Calculated properties

Crystal	Symmetry	Case	Theory	Result
Ag₄SrBa₃Se₆	Cm	-	PET-OMat-S (machine-learned potential)	lowest q = 0 optical phonon frequency ν_opt (minus sign if imaginary) 34.03 cm^-1
V4Cu2CN	P-3m1	-	HSE06 hybrid DFT	computed band gap Eg 0.00 eV
Ca₄TeSeF₄	Cmmm	+1% (001) biaxial strain	DFT (PBEsol)	lowest q = 0 optical phonon frequency ν_opt (minus sign if imaginary) 69.18 cm^-1
Sn₂MgPb₂S₅	R3̄m	-	DFT (PBEsol)	lowest q = 0 optical phonon frequency ν_opt (minus sign if imaginary) 37.73 cm^-1
Ga5Al3P5As3	P3m1	-	DD-PBE0	computed band gap Eg 1.73 eV
InScMgCa	F4̄3m	-	DFT (PBEsol)	V/N 24.5 A^3/atom
Zr₂CO	R3̄m	+0.5% uniaxial deformation along [0001]	r2SCAN meta-GGA	computed band gap Eg 0.00 eV
BiCdCs	P4/nmm	+1.8% [100]/[001] shear strain	DFT-LDA	computed band gap Eg 0.00 eV